DFT results

formula & space group & system & functional & result & lab value \\
\hline
Na1 S1 Se1 Y1(11-20) & R3m, #160 & film thickness 6.0 Å & r²SCAN+D3(BJ)-ATM & specific surface energy 1.06 J/m^2 & - \\
Cu2 Ga1 Y2(010) & C2/c, #15 & film thickness 5.4 Å & r²SCAN & work function 3.23 eV & - \\
Cu1 Ga1 Y4 Zn2 & R-3m, #166 & - & PBEsol & calculated band gap 0.00 eV & - \\
Co1 Fe1 & - & slab cut parallel to the (110) plane, film thickness ~8 Å & r²SCAN & density of states N(E) averaged over approximately E$_F$ ± 0.2 eV 0.445 states/eV per atom; near-E$_F$ spin polarization -42.11 %; maximum spin magnetic moment on a single atom 3.046 μB & - \\
FeSi-type RuSi & P213 & Cr substituting for Ru, 1 in 16 & LDA & net spin magnetic moment per cell 2 μB; maximum spin magnetic moment on a single atom 1.261 μB & - \\
Al2 In1 Ni3(110) & P4/mmm, #123 & film thickness 6.2 Å & PET-OMat-S (machine-learned potential) & specific surface energy 1.25 J/m^2 & - \\
As7 Ga1 In7 P1 & P1, #1 & antimony incorporated on the arsenic sublattice ($\mathrm{Sb_{As}}$) (site 5 of 7), 1 out of 14 & PBEsol & calculated HOMO-LUMO energy gap ΔE$_{HL}$ 0.000 eV & - \\
Pd1 Sc2 Si2 & - & slab cut parallel to the (100) plane, approximately 13 Å thick, indexed in the ordered unit cell, with Mg on the outermost Sc sites & rev-vdW-DF2 & density of states N(E) averaged over approximately E$_F$ ± 0.2 eV 0.549 states/eV per atom & - \\
Bi1 Ga1 Zn1(110) & F-43m, #216 & film thickness 4.6 Å & r²SCAN & specific surface energy 0.40 J/m^2 & - \\
Mg1 Zr3 & Pmmn, #59 & - & PET-OMAD-S (machine-learned potential) & atomic volume 21.8 Å³ per atom & - \\
bismuth(III) telluride & R3m, #160 & 2D sheet, 1-layer & LDA & electron affinity (EA) 4.66 eV & Bi2Te3 (R-3m): electron affinity = 5.2 eV \\
cubic BZO & - & phosphorus incorporated on the oxygen sublattice ($\mathrm{P_{O}}$), 4.17% P doping & TASK & net spin magnetic moment per cell 0.997 μB; maximum spin magnetic moment on a single atom 0.360 μB & - \\